Computed values

formula, symmetry, system, theory, remark, result
molybdenum, Im-3m, "zinc atoms randomly occupying molybdenum lattice sites, defect-to-lattice-site ratio 12.0:100", r²SCAN on PBEsol geometries, -, density of states at the Fermi level 0.56 states/(eV atom)
copper dialuminide, I4/mcm, "freestanding 0.99-nm-thick (110)-oriented thin film, 9-layer slab, Al-terminated on both sides, outermost Al–Al interlayer spacing 1.35 Å before relaxation, ordered Cl adlayer on the top surface at 4.9 atoms/nm²", PBEsol on rescaled r²SCAN geometries, -, density of states at the Fermi level (per atom of the conductor) 0.356 states/(eV atom)
NiSi2, Fm-3m, "randomly placed Cu atoms on Si sites, 5.8 per 100 lattice sites, or 9% of the Si sites", r²SCAN on PBEsol geometries, -, density of states at the Fermi level 0.18 states/(eV atom)
NiSi, Pnma, "randomly placed In atoms on Si sites, 12.0 per 100 lattice sites, or 24% of the Si sites", LDA on PBEsol geometries, "a cell changed shape, which a film might not allow", density of states at the Fermi level 0.24 states/(eV atom)
rhenium, P6₃/mmc, "freestanding 1.9-nm-thick (10-11)-oriented thin film, 18-atomic-layer slab, Re-terminated on both sides with an unrelaxed first interlayer spacing of 0.35 Å", PBEsol + non-self-consistent spin-orbit coupling on rescaled r²SCAN geometries, -, density of states at the Fermi level 0.821 states/(eV atom)
tantalum phosphide, I4₁md, "freestanding 1.14-nm-thick (001)-oriented thin film, asymmetric slab of 8 atomic layers, ordered N adlayer (9 atoms/nm²) on the Ta-terminated top surface", r2SCAN, -, density of states at the Fermi level (per atom of the conductor) 0.353 states/(eV atom)
niobium phosphide, I4₁md, "freestanding 1.75-nm-thick (112)-oriented thin film, 16 atomic layers thick, inequivalent surfaces, Nb termination on top", PBEsol on rescaled r²SCAN geometries, functionals differ widely on its moments, density of states at the Fermi level 0.274 states/(eV atom)